Simulation summary

| compound | case | theory | remark | result |
|---|---|---|---|---|
| a-HfO2 dosed with 0.8 HF per nm², starting from the bare surface | recoil ejection of HfF from the surface, whole HfF group kicked along the outward surface normal, 5 Hf–O bonds to the surface, group's Hf atom 2.00 Å below the topmost atom, 1.19 nm² cell, 0 K | PBEsol on r2SCAN geometries | not checked against measurements; a learned potential made the glass | rigid separation energy of neutral HfF from the surface (no atoms relaxed) 18.96 eV |
| H/Al(111) at a coverage of 1.2 atoms/nm² | recoil ejection of AlH from the surface, kick along the outward normal to the group AlH as a whole, which has 9 Al-Al and 2 H-Al bonds to the surface and whose Al lies 0.86 Å below the highest atom, 0.83 nm² cell at 0 K | r²SCAN | this method missed its lab check on differences between elements' cohesive energies | rigid separation energy of neutral AlH from the surface (no atoms relaxed) 3.54 eV |
| F/Mo(110) at a coverage of 10.7 atoms/nm² | recoil ejection of F from the surface, momentum imparted along the outward normal to the topmost atom, F, held to the surface by 2 F-Mo bonds, 0.84 nm² surface cell at 0 K | RPBE on r2SCAN geometries | the same calculation in r2SCAN missed its lab check on differences between elements' cohesive energies | energy required to fully detach neutral F without re-optimisation of any atomic positions 4.72 eV |
| hydrogen-terminated silicon (110) surface (one H per topmost atom) after uptake of 2.4 HF per square nanometer | recoil ejection of H from the surface, H recoil perpendicular to and away from the surface, site 0.70 Å below the outermost atom, 1 H–Si surface bond, cell area 1.25 nm², 0 K | RPBE on r2SCAN geometries | the same calculation in r2SCAN missed its lab check on differences between elements' cohesive energies | energy required to fully detach neutral H without re-optimisation of any atomic positions 3.50 eV |
| α-quartz SiO2(0001) with 9.7 geminal silanols per nm² after addition of 4.2 HCl per nm² | recoil ejection of H2O from the surface, surface-normal impulse toward the vacuum on all of H2O, linked to the slab by 1 O–Si bond, its O located 3.30 Å below the uppermost atom, 1.44 nm² cell at 0 K | r²SCAN | not checked against measurements | rigid separation energy of neutral H2O from the surface (no atoms relaxed) 4.49 eV |
| Si0.5Ge0.5(100)-(2×1):H surface with one H bonded to each dimer atom | recoil ejection of H from the surface, H recoil perpendicular to and away from the surface, site 0.08 Å below the outermost atom, 1 H–Si surface bond, cell area 1.22 nm², 0 K | RPBE on r2SCAN geometries | not checked against measurements | energy required to fully detach neutral H without re-optimisation of any atomic positions 3.34 eV |
| reconstructed OH-terminated amorphous InGaZnO4 surface with 3.4 HF/nm² added | recoil ejection of ZnF from the surface, outward kick normal to the surface on all of ZnF including shared ligands, 3 Zn-O and 1 F-Zn bonds to the surface, Zn 1.29 Å below the highest atom, A = 1.16 nm², T = 0 K | HSE06 on r2SCAN geometries | not checked against measurements; a learned potential made the glass | rigid separation energy of neutral ZnF from the surface (no atoms relaxed) 7.80 eV |
| clean Ge(100)-p(2×2) (buckled dimers) + 0.8 HCl/nm² | recoil ejection of GeCl from the surface, 1.28 nm² cell, 0 K, initial velocity along the outward normal given to the whole GeCl unit, which is anchored by 3 Ge-Ge bonds and whose Ge sits 2.04 Å below the top atom | HSE06 on r2SCAN geometries | the same calculation in r2SCAN missed its lab check on differences between elements' cohesive energies | rigid separation energy of neutral GeCl from the surface (no atoms relaxed) 5.02 eV |
| reconstructed OH-terminated amorphous Al2O3 surface with 5.4 HCl/nm² added | recoil ejection of AlCl3 from the surface, surface-normal impulse toward the vacuum on all of AlCl3, linked to the slab by 1 Al–O bond, its Al located 1.57 Å below the uppermost atom, 1.11 nm² cell at 0 K | PBEsol on r2SCAN geometries | not checked against measurements; a learned potential made the glass | rigid separation energy of neutral AlCl3 from the surface (no atoms relaxed) 4.19 eV |
| N/Cu(111) at a coverage of 4.6 atoms/nm² | recoil ejection of CuN from the surface, whole CuN group kicked away from the surface along its normal, ligands shared with neighbours included, 8 Cu-Cu, 1 Cu-N and 3 N-Cu surface bonds, Cu 0.27 Å below the topmost atom, 0.66 nm² slab cell at 0 K | r2SCAN+rVV10 on r2SCAN geometries | the same calculation in r2SCAN missed its lab check on differences between elements' cohesive energies | rigid separation energy of neutral CuN from the surface (no atoms relaxed) 7.44 eV |